First-principles data

| Crystal | Space group | Case | Method | Work function [eV] |
|---|---|---|---|---|
| In$_5$Ag(110) | P4/mmm | film 4.6 angstroms in thickness | HSE06 | 4.02 |
| Fe$_4$YGe$_2$(100) | P4$_2$/mnm | film 7.1 angstroms in thickness | PBEsol | 4.63 |
| Al$_4$Ir$_5$Mo(101) | P4/mmm | film 11.4 angstroms in thickness | r2SCAN | 3.96 |
| Ni$_4$CoFe$_5$(110) | P4/m | film 7.9 angstroms in thickness | r2SCAN+rVV10 | 4.24 |
| Y3PdCu2 | P4/mmm | (110) surface, 9.7 Å film | rVV10 | 3.50 |
| Cu$_4$Ag$_5$(10$\bar{1}$0) | P31m | film 8.3 angstroms in thickness | r2SCAN+D3(BJ) | 4.18 |
| In$_2$Hf$_5$(100) | C2/m | film 12.6 angstroms in thickness | HSE06 | 3.68 |
| Rb4PtAs2 | R-3m | (11-20) surface, 8.7 Å film | AM05 | 1.75 |